Calculated properties

formula & space group & case & theory & result \\
\hline
tetragonal Ru$_{2}$La$_{2}$GeSi & P4mm & at 4 GPa & r2SCAN+SOC & density of electronic states g(E) within roughly 0.2 eV on either side of the Fermi level 0.731 states/eV per atom \\
tetragonal AuScY & I4mm & - & r2SCAN & density of electronic states g(E) within roughly 0.2 eV on either side of the Fermi level 1.395 states/eV per atom; mean magnitude of the group velocity on the Fermi surface 2.374 10⁵ m/s; Drude plasma energy ħω_p averaged over directions 3.247 eV; bare in-plane plasma frequency ω$_{p}$,ab 3.382 eV; Drude plasma frequency for light polarized along c 2.959 eV; directionally averaged resistivity–mean free path product 16.20 10⁻¹⁶ Ω m² \\